First-principles data

- CuTaO₃ (C2/m): r2SCAN cell volume per atom 14 Å3/atom